Task: estimate the r2SCAN result for a Si dangling bond (backed by two O and one Si) with added OH near the interface of SiO2 on Si(001) (model 2) (0.9 Å into the amorphous SiO2 from interface 1) (remark: one site in one model; shallow levels aren't counted; a lower structure may be missing).
Answer: stable charge across the gap of Si 0.00 e